DFT results

r²SCAN run on Be16BC7 in P4/mmm finished: r2SCAN electron-phonon resistivity at 300 K in the lowest-resistivity direction, including any SOC correction = 32.37 micro-ohm cm
r²SCAN run on ScZr₃C₃O in #123, spin-orbit: if heavy finished: r2SCAN electron-phonon resistivity at 300 K in the lowest-resistivity direction, including any SOC correction = 23.00 micro-ohm cm, maximum-to-minimum directional resistivity ratio from r2SCAN with any spin-orbit coupling correction = 1.06, phonon-limited resistivity at 77 K from the Ziman formula (r2SCAN, including any spin-orbit correction) = 1.48 micro-ohm cm, temperature coefficient of the phonon-limited resistivity at 300 K = 0.478 % per K, Drude relaxation time at 300 K (r2SCAN, with any spin-orbit correction) = 12.2 fs, r2SCAN plasma energy including any spin-orbit correction = 4.13 eV
r²SCAN run on ScZr2C3 in C2/m finished: r2SCAN electron-phonon resistivity at 300 K in the lowest-resistivity direction, including any SOC correction = 9.57 micro-ohm cm
r²SCAN run on ZrTiCN in #160, spin-orbit: if heavy finished: r2SCAN electron-phonon resistivity at 300 K in the lowest-resistivity direction, including any SOC correction = 14.53 micro-ohm cm, maximum-to-minimum directional resistivity ratio from r2SCAN with any spin-orbit coupling correction = 1.09, phonon-limited resistivity at 77 K from the Ziman formula (r2SCAN, including any spin-orbit correction) = 0.98 micro-ohm cm, temperature coefficient of the phonon-limited resistivity at 300 K = 0.472 % per K, Drude relaxation time at 300 K (r2SCAN, with any spin-orbit correction) = 8.5 fs, r2SCAN plasma energy including any spin-orbit correction = 6.09 eV
r²SCAN run on zirconium nickel oxide Zr₃NiO in #63, spin-orbit: if heavy finished: r2SCAN electron-phonon resistivity at 300 K in the lowest-resistivity direction, including any SOC correction = 49.36 micro-ohm cm, maximum-to-minimum directional resistivity ratio from r2SCAN with any spin-orbit coupling correction = 1.72, phonon-limited resistivity at 77 K from the Ziman formula (r2SCAN, including any spin-orbit correction) = 10.85 micro-ohm cm, (1/ρ)(dρ/dT) of the phonon-limited resistivity at 300 K in r2SCAN with any SOC correction = 0.364 % per K, Drude relaxation time at 300 K (r2SCAN, with any spin-orbit correction) = 6.8 fs, r2SCAN plasma energy including any spin-orbit correction = 3.29 eV
r²SCAN run on intermetallic YZrRh in #62, spin-orbit: if heavy finished: r2SCAN electron-phonon resistivity at 300 K in the lowest-resistivity direction, including any SOC correction = 56.26 micro-ohm cm, maximum-to-minimum directional resistivity ratio from r2SCAN with any spin-orbit coupling correction = 2.21, phonon-limited resistivity at 77 K from the Ziman formula (r2SCAN, including any spin-orbit correction) = 16.52 micro-ohm cm, (1/ρ)(dρ/dT) of the phonon-limited resistivity at 300 K in r2SCAN with any SOC correction = 0.350 % per K, Drude relaxation time at 300 K (r2SCAN, with any spin-orbit correction) = 8.6 fs, r2SCAN plasma energy including any spin-orbit correction = 2.55 eV
r²SCAN run on NbGaSi in Fdd2, spin-orbit: if heavy finished: r2SCAN electron-phonon resistivity at 300 K in the lowest-resistivity direction, including any SOC correction = 20.48 micro-ohm cm, maximum-to-minimum directional resistivity ratio from r2SCAN with any spin-orbit coupling correction = 1.02, phonon-limited resistivity at 77 K from the Ziman formula (r2SCAN, including any spin-orbit correction) = 2.48 micro-ohm cm, (1/ρ)(dρ/dT) of the phonon-limited resistivity at 300 K in r2SCAN with any SOC correction = 0.381 % per K, Drude relaxation time at 300 K (r2SCAN, with any spin-orbit correction) = 12.3 fs, r2SCAN plasma energy including any spin-orbit correction = 4.38 eV
r²SCAN run on Sc2Mg6N in P-3m1, spin-orbit: if heavy finished: r2SCAN electron-phonon resistivity at 300 K in the lowest-resistivity direction, including any SOC correction = 9.03 micro-ohm cm, maximum-to-minimum directional resistivity ratio from r2SCAN with any spin-orbit coupling correction = 5.66, phonon-limited resistivity at 77 K from the Ziman formula (r2SCAN, including any spin-orbit correction) = 1.16 micro-ohm cm, (1/ρ)(dρ/dT) of the phonon-limited resistivity at 300 K in r2SCAN with any SOC correction = 0.407 % per K, Drude relaxation time at 300 K (r2SCAN, with any spin-orbit correction) = 20.7 fs, r2SCAN plasma energy including any spin-orbit correction = 4.36 eV
r²SCAN run on Nb₄As₃Se in #187, spin-orbit: if heavy finished: r2SCAN electron-phonon resistivity at 300 K in the lowest-resistivity direction, including any SOC correction = 15.64 micro-ohm cm, maximum-to-minimum directional resistivity ratio from r2SCAN with any spin-orbit coupling correction = 1.53, phonon-limited resistivity at 77 K from the Ziman formula (r2SCAN, including any spin-orbit correction) = 2.49 micro-ohm cm, (1/ρ)(dρ/dT) of the phonon-limited resistivity at 300 K in r2SCAN with any SOC correction = 0.377 % per K, Drude scattering time τ at 300 K = 22.8 fs, r2SCAN plasma frequency = 3.24 eV
r²SCAN run on nickel gallium germanide NiGaGe in #216, spin-orbit: if heavy finished: r2SCAN electron-phonon resistivity at 300 K in the lowest-resistivity direction, including any SOC correction = 9.58 micro-ohm cm, maximum-to-minimum directional resistivity ratio from r2SCAN with any spin-orbit coupling correction = 1.00, phonon-limited resistivity at 77 K from the Ziman formula (r2SCAN, including any spin-orbit correction) = 1.51 micro-ohm cm, (1/ρ)(dρ/dT) of the phonon-limited resistivity at 300 K in r2SCAN with any SOC correction = 0.362 % per K, Drude relaxation time at 300 K (r2SCAN, with any spin-orbit correction) = 9.3 fs, r2SCAN plasma energy including any spin-orbit correction = 7.40 eV
r²SCAN run on rock-salt scandium monosulfide in #225 finished: r2SCAN electron-phonon resistivity at 300 K in the lowest-resistivity direction, including any SOC correction = 31.75 micro-ohm cm
r²SCAN run on intermetallic Nb₂Mo in #139, spin-orbit: if heavy finished: r2SCAN electron-phonon resistivity at 300 K in the lowest-resistivity direction, including any SOC correction = 9.04 micro-ohm cm, maximum-to-minimum directional resistivity ratio from r2SCAN with any spin-orbit coupling correction = 1.41, phonon-limited resistivity at 77 K from the Ziman formula (r2SCAN, including any spin-orbit correction) = 1.38 micro-ohm cm, (1/ρ)(dρ/dT) of the phonon-limited resistivity at 300 K in r2SCAN with any SOC correction = 0.368 % per K, Drude relaxation time at 300 K (r2SCAN, with any spin-orbit correction) = 8.8 fs, r2SCAN plasma energy including any spin-orbit correction = 7.46 eV
r²SCAN run on Zr₃Si₄Se in #59, spin-orbit: if heavy finished: r2SCAN electron-phonon resistivity at 300 K in the lowest-resistivity direction, including any SOC correction = 25.99 micro-ohm cm, maximum-to-minimum directional resistivity ratio from r2SCAN with any spin-orbit coupling correction = 4.84, Ziman resistivity ρe-ph at T = 77 K = 3.39 micro-ohm cm, (1/ρ)(dρ/dT) of the phonon-limited resistivity at 300 K in r2SCAN with any SOC correction = 0.405 % per K, Drude relaxation time at 300 K (r2SCAN, with any spin-orbit correction) = 15.1 fs, r2SCAN plasma energy including any spin-orbit correction = 2.92 eV
r²SCAN run on scandium zirconium nitride ScZrN₂ in #131 finished: r2SCAN electron-phonon resistivity at 300 K in the lowest-resistivity direction, including any SOC correction = 11.44 micro-ohm cm
r²SCAN run on intermetallic Sc₂RhIn in #123, spin-orbit: if heavy finished: r2SCAN electron-phonon resistivity at 300 K in the lowest-resistivity direction, including any SOC correction = 33.85 micro-ohm cm, maximum-to-minimum directional resistivity ratio from r2SCAN with any spin-orbit coupling correction = 1.34, phonon-limited resistivity at 77 K from the Ziman formula (r2SCAN, including any spin-orbit correction) = 7.43 micro-ohm cm, (1/ρ)(dρ/dT) of the phonon-limited resistivity at 300 K in r2SCAN with any SOC correction = 0.349 % per K, Drude scattering time τ at 300 K = 7.7 fs, r2SCAN plasma frequency = 4.13 eV
the Boltzmann equation for a metal (on r2SCAN's electron-phonon coupling, with PBEsol's spin-orbit correction) run on intermetallic Rb₃Au₃Zn₄ in #164, spin-orbit: if heavy finished: r2SCAN electron-phonon resistivity at 300 K in the lowest-resistivity direction, including any SOC correction = 18.94 micro-ohm cm, maximum-to-minimum directional resistivity ratio from r2SCAN with any spin-orbit coupling correction = 118.28, Drude relaxation time at 300 K (r2SCAN, with any spin-orbit correction) = 9.3 fs, ρ(300 K) for 8 nm × 8 nm wire (r2SCAN, SOC-corrected where applicable) = 30.6 micro-ohm cm
r²SCAN run on Sc₃B₄O in #166, spin-orbit: if heavy finished: r2SCAN electron-phonon resistivity at 300 K in the lowest-resistivity direction, including any SOC correction = 17.13 micro-ohm cm, maximum-to-minimum directional resistivity ratio from r2SCAN with any spin-orbit coupling correction = 1.39, phonon-limited resistivity at 77 K from the Ziman formula (r2SCAN, including any spin-orbit correction) = 0.51 micro-ohm cm, temperature coefficient of the phonon-limited resistivity at 300 K = 0.524 % per K, Drude relaxation time at 300 K (r2SCAN, with any spin-orbit correction) = 20.0 fs, r2SCAN plasma energy including any spin-orbit correction = 3.59 eV
r²SCAN run on NbBSe in P-3m1, spin-orbit: if heavy finished: r2SCAN electron-phonon resistivity at 300 K in the lowest-resistivity direction, including any SOC correction = 32.73 micro-ohm cm, maximum-to-minimum directional resistivity ratio from r2SCAN with any spin-orbit coupling correction = 45.54, Ziman resistivity ρe-ph at T = 77 K = 4.47 micro-ohm cm, (1/ρ)(dρ/dT) of the phonon-limited resistivity at 300 K in r2SCAN with any SOC correction = 0.422 % per K, Drude relaxation time at 300 K (r2SCAN, with any spin-orbit correction) = 14.3 fs, r2SCAN plasma energy including any spin-orbit correction = 2.66 eV
r²SCAN run on intermetallic YMg₅Pd in #63, spin-orbit: if heavy finished: r2SCAN electron-phonon resistivity at 300 K in the lowest-resistivity direction, including any SOC correction = 8.99 micro-ohm cm, maximum-to-minimum directional resistivity ratio from r2SCAN with any spin-orbit coupling correction = 2.72, phonon-limited resistivity at 77 K from the Ziman formula (r2SCAN, including any spin-orbit correction) = 2.51 micro-ohm cm, (1/ρ)(dρ/dT) of the phonon-limited resistivity at 300 K in r2SCAN with any SOC correction = 0.361 % per K, Drude scattering time τ at 300 K = 18.3 fs, r2SCAN plasma frequency = 4.19 eV
r²SCAN run on titanium aluminum carbide Ti₂AlC in #129 finished: r2SCAN electron-phonon resistivity at 300 K in the lowest-resistivity direction, including any SOC correction = 21.59 micro-ohm cm
r²SCAN run on intermetallic Sr₂BeAl in #160, spin-orbit: if heavy finished: r2SCAN electron-phonon resistivity at 300 K in the lowest-resistivity direction, including any SOC correction = 31.59 micro-ohm cm, maximum-to-minimum directional resistivity ratio from r2SCAN with any spin-orbit coupling correction = 3.78, phonon-limited resistivity at 77 K from the Ziman formula (r2SCAN, including any spin-orbit correction) = 6.24 micro-ohm cm, (1/ρ)(dρ/dT) of the phonon-limited resistivity at 300 K in r2SCAN with any SOC correction = 0.381 % per K, Drude relaxation time at 300 K (r2SCAN, with any spin-orbit correction) = 10.0 fs, r2SCAN plasma energy including any spin-orbit correction = 3.42 eV
r²SCAN run on NbMo₂TcGa₃Al₁₇ in #149, spin-orbit: if heavy finished: r2SCAN electron-phonon resistivity at 300 K in the lowest-resistivity direction, including any SOC correction = 16.25 micro-ohm cm, maximum-to-minimum directional resistivity ratio from r2SCAN with any spin-orbit coupling correction = 2.42, phonon-limited resistivity at 77 K from the Ziman formula (r2SCAN, including any spin-orbit correction) = 1.92 micro-ohm cm, (1/ρ)(dρ/dT) of the phonon-limited resistivity at 300 K in r2SCAN with any SOC correction = 0.400 % per K, Drude relaxation time at 300 K (r2SCAN, with any spin-orbit correction) = 25.0 fs, r2SCAN plasma energy including any spin-orbit correction = 3.11 eV
r²SCAN run on intermetallic Ni₂GaAl₂ in #107 finished: r2SCAN electron-phonon resistivity at 300 K in the lowest-resistivity direction, including any SOC correction = 11.87 micro-ohm cm
r²SCAN run on LiTi₈C₇O₂ in #164, spin-orbit: if heavy finished: r2SCAN electron-phonon resistivity at 300 K in the lowest-resistivity direction, including any SOC correction = 32.28 micro-ohm cm, maximum-to-minimum directional resistivity ratio from r2SCAN with any spin-orbit coupling correction = 22.73, phonon-limited resistivity at 77 K from the Ziman formula (r2SCAN, including any spin-orbit correction) = 2.15 micro-ohm cm, temperature coefficient of the phonon-limited resistivity at 300 K = 0.530 % per K, Drude relaxation time at 300 K (r2SCAN, with any spin-orbit correction) = 12.7 fs, r2SCAN plasma energy including any spin-orbit correction = 2.86 eV